DFT results

Task: estimate the MACE-MPA-0 (machine-learned potential) result for ZrTi2GeO8 (space group I-4, no. 82).
Answer: wavenumber of the lowest-lying optical phonon at the Brillouin zone centre (negative if imaginary) 91.22 1/cm